First-principles data

Compound, Space group, System, Functional, Remark, Result
orthorhombic Si₂N₂O, Cmc2₁, "nitrogen–hydrogen complex (N_{O}–Hᵢ), charge +1, spin 1/2, about Cs symmetry, nucleus: O with 2 Si at 1.61 to 1.63 Å, 4.97 Å from the atom with the most spin, mean of 2 alike", DD-PBE0 on HSE06 geometries, -, ¹⁷O A_iso -2.56 MHz; ¹⁷O axial hyperfine parameter b with A∥ = a + 2b -0.74 MHz; ¹⁷O nuclear quadrupole coupling e²Qq/h -5.30 MHz; Voronoi atomic spin population ρ 0.004 electrons
ZnO, -, "copper–vacancy complex (Cu_{Zn}–V_{Zn}), charge +1, spin 2, about C1 symmetry, nucleus: O with 1 Cu at 1.94 Å and 3 Zn at 1.94 to 2.01 Å, 1.94 Å from the atom with the most spin", PBEsol on HSE06 geometries, the ground state is unsure; sensitive to the k-mesh, ¹⁷O A_iso -3.89 MHz; ¹⁷O axial hyperfine parameter b with A∥ = a + 2b 1.07 MHz; ¹⁷O nuclear quadrupole coupling e²Qq/h 0.52 MHz; Voronoi atomic spin population ρ 0.162 electrons
corundum (Al₂O₃), -, "indium incorporated on the aluminum sublattice (In_{Al}), charge -1, spin 1/2, about C3 symmetry, nucleus: O with 4 Al at 1.85 to 1.99 Å, 3.15 Å from the atom with the most spin, mean of 3 alike", r²SCAN on HSE06 geometries, this charge is never the stable one; in a test radical the isotropic part was over 25% off the all-electron value, ¹⁷O A_iso -8.78 MHz; ¹⁷O axial hyperfine parameter b with A∥ = a + 2b -0.55 MHz
monoclinic HfO₂, -, "copper incorporated on the hafnium sublattice (Cu_{Hf}), charge -1, spin 1, about C1 symmetry, nucleus: O with 3 Hf at 2.11 to 2.21 Å and 1 Cu at 2.31 Å, 2.31 Å from the atom with the most spin", r²SCAN on HSE06 geometries, the ground state is unsure; in a test radical the isotropic part was over 25% off the all-electron value, ¹⁷O A_iso -13.9 MHz; ¹⁷O axial hyperfine parameter b with A∥ = a + 2b -6.20 MHz
α-quartz SiO2, P3221, "C on Si's site next to Sn on Si's site, charge +1, spin 1/2, about C1 symmetry, nucleus: O with 1 Si at 1.67 Å, with the most spin", PBEsol on HSE06 geometries, -, ¹⁷O A_iso -22.2 MHz; ¹⁷O axial hyperfine parameter b with A∥ = a + 2b -119 MHz; ¹⁷O nuclear quadrupole coupling e²Qq/h -13.7 MHz; Voronoi atomic spin population ρ 0.824 electrons
beta-Ga2O3, C2/m, "interstitial Ga, charge +2, spin 1/2, about Cs symmetry, nucleus: O with 4 Ga at 1.90 to 2.17 Å, 2.93 Å from the atom with the most spin", r²SCAN on HSE06 geometries, this charge is never the stable one; in a test radical the isotropic part was over 25% off the all-electron value, ¹⁷O A_iso -78.3 MHz; ¹⁷O axial hyperfine parameter b with A∥ = a + 2b -9.64 MHz
hafnon (HfSiO₄), -, "nitrogen incorporated on the oxygen sublattice (N_{O}), charge +3, spin 1, about C1 symmetry, nucleus: O with 1 Si at 1.63 Å and 2 Hf at 2.15 to 2.22 Å, 2.92 Å from the atom with the most spin", HSE06, "this charge is never the stable one; a lower, rearranged state exists", ¹⁷O A_iso -2.14 MHz; ¹⁷O axial hyperfine parameter b with A∥ = a + 2b -1.48 MHz; ¹⁷O nuclear quadrupole coupling e²Qq/h -2.53 MHz; quadrupolar asymmetry parameter ηQ 0.88; Voronoi atomic spin population ρ 0.015 electrons; PAW-sphere s spin population of the atom 0.001 electrons
β-Si₃N₄, -, "carbon–oxygen complex (C_{N}–Oᵢ), charge 0, spin 1/2, on the N site with 3 Si at a mean 1.74 Å, about Cs symmetry, nucleus: O with 1 C at 1.37 Å, part of the defect and with the most spin", r²SCAN on HSE06 geometries, in a test radical the isotropic part was over 25% off the all-electron value, ¹⁷O A_iso -76.0 MHz; ¹⁷O axial hyperfine parameter b with A∥ = a + 2b -103 MHz
cubic Y2O3, Ia-3, "N on O's site, charge +2, spin 1/2, about C1 symmetry, nucleus: O with 4 Y at 2.19 to 2.35 Å, 4.61 Å from the atom with the most spin", r²SCAN on HSE06 geometries, in a test radical the isotropic part was over 25% off the all-electron value, ¹⁷O A_iso -2.84 MHz; ¹⁷O axial hyperfine parameter b with A∥ = a + 2b -1.55 MHz
monoclinic ZrO2, P21/c, "interstitial N, charge +2, spin 1/2, about C1 symmetry, nucleus: O with 1 N at 1.36 Å and 3 Zr at 2.26 to 2.44 Å, 1.36 Å from the atom with the most spin", HSE06, -, ¹⁷O A_iso -14.6 MHz; ¹⁷O axial hyperfine parameter b with A∥ = a + 2b -22.7 MHz; ¹⁷O nuclear quadrupole coupling e²Qq/h -11.9 MHz; quadrupolar asymmetry parameter ηQ 0.39; Voronoi atomic spin population ρ 0.117 electrons; PAW-sphere s spin population of the atom 0.002 electrons
InGaZnO4, P2/m, "S on O's site, Ga and Zn ordered in rows, charge +3, spin 1/2, on the O site with 3 In and 1 Zn at a mean 2.12 Å, about C1 symmetry, nucleus: O with 1 S at 1.63 Å, 1 Ga at 1.98 Å and 1 Zn at 2.19 Å, 1.63 Å from the atom with the most spin", DD-PBE0 on HSE06 geometries, this charge is never the stable one, ¹⁷O A_iso -8.71 MHz; ¹⁷O axial hyperfine parameter b with A∥ = a + 2b -14.0 MHz; ¹⁷O nuclear quadrupole coupling e²Qq/h -10.2 MHz; Voronoi atomic spin population ρ 0.071 electrons
cubic In₂O₃, -, "zinc incorporated on the indium sublattice (Zn_{In}), charge 0, spin 1/2, on the In site with 6 O at a mean 2.19 Å, about C2 symmetry, nucleus: O with 1 Zn at 2.10 Å and 3 In at 2.22 to 2.42 Å, with the most spin, mean of 2 alike", r²SCAN on HSE06 geometries, "a lower, rearranged state exists; in a test radical the isotropic part was over 25% off the all-electron value", ¹⁷O A_iso -67.6 MHz; ¹⁷O axial hyperfine parameter b with A∥ = a + 2b -60.6 MHz
monoclinic HfZrO₄, Pc, "nitrogen at an interstitial site (Nᵢ), polar orthorhombic phase, Hf and Zr in alternate (001) planes, charge 0, spin 1/2, about C1 symmetry, nucleus: O with 2 Zr at 2.10 to 2.37 Å and 2 Hf at 2.13 to 2.21 Å, 2.64 Å from the atom with the most spin", DD-PBE0 on HSE06 geometries, -, ¹⁷O A_iso -10.3 MHz; ¹⁷O axial hyperfine parameter b with A∥ = a + 2b -3.12 MHz; ¹⁷O nuclear quadrupole coupling e²Qq/h -1.06 MHz; Voronoi atomic spin population ρ 0.017 electrons
tetragonal rutile SnO₂, -, "nitrogen incorporated on the oxygen sublattice (N_{O}), charge +3, spin 1, about C1 symmetry, nucleus: O with 3 Sn at 2.05 to 2.09 Å, 2.55 Å from the atom with the most spin", DD-PBE0 on HSE06 geometries, this charge is never the stable one, ¹⁷O A_iso -8.03 MHz; ¹⁷O axial hyperfine parameter b with A∥ = a + 2b -4.59 MHz; ¹⁷O nuclear quadrupole coupling e²Qq/h 6.52 MHz; Voronoi atomic spin population ρ 0.050 electrons